First-principles data

DFT-HSE06 predicts that Li incorporated on the Zn sublattice (site 5 of 5) in Mg$_{2}$Zn$_{5}$S$_{7}$ in R3m, No. 160 (on 1 of 15 sublattice sites) (remark: doubtful: it includes the strain energy of another functional's geometry) has a substitutional energy of 1.3 eV.
DFT-PBEsol gives Ga incorporated on the Cd sublattice in Ag$_{2}$CdGeS$_{4}$ in Pna2$_{1}$, No. 33 (on 1 of 4 sublattice sites) a substitutional energy of 0.6 eV.
r²SCAN+D3(BJ) predicts that Ta incorporated on the Cu sublattice in chalcopyrite CuBS$_{2}$ (on 1 of 8 sublattice sites) has a substitutional energy of 3.6 eV.
DFT-r2SCAN predicts that Ga incorporated on the B sublattice in wurtzite BN (on 1 of 36 sublattice sites) has a substitutional energy of 4.6 eV.
OFR2 gives Sn substituting for Ti (7-fold site) in Ti5Se4 in I4/m (1 in 15) (remark: doubtful: it includes the strain energy of another functional's geometry) a substitutional energy of 3.0 eV.
r²SCAN+D3(BJ) gives Ti incorporated on the La sublattice (site 1 of 2) in La$_{2}$W$_{2}$O$_{9}$ in P-1, No. 2 (on 1 of 4 sublattice sites) a substitutional energy of 4.6 eV.
PET-OMat-S (machine-learned potential) gives Hg substituting for Ga in Ti6Ga2N in P4/mmm (1 in 8) a substitutional energy of 0.7 eV.
DFT-r2SCAN predicts that As substituting for Se (next to 6 Pb) in Pb3Sn2S3Se2 in Cm (1 in 6) has a substitutional energy of 1.5 eV.
rev-vdW-DF2 gives Br incorporated on the Se sublattice (6-fold site) in Sc$_{2}$Se$_{3}$ in R-3m, No. 166 (on 1 of 21 sublattice sites) a substitutional energy of 0.7 eV.
DFT-PBEsol predicts that Sn incorporated on the Ge sublattice in BaAl$_{2}$Ge$_{2}$ in I4/mmm, No. 139 (on 1 of 10 sublattice sites) has a substitutional energy of 0.4 eV.
DFT-HSE06 gives Ag incorporated on the Sn sublattice (6-fold site) in Sn$_{3}$As$_{2}$Se$_{6}$ in P-3, No. 147 (on 1 of 9 sublattice sites) (remark: doubtful: it includes the strain energy of another functional's geometry) a substitutional energy of 0.5 eV.
DFT-HSE06 predicts that Co incorporated on the Ni sublattice (site 1 of 2) in Ni$_{3}$Al$_{2}$ in Fdd2, No. 43 (on 1 of 18 sublattice sites) (remark: doubtful: it includes the strain energy of another functional's geometry) has a substitutional energy of 1.3 eV.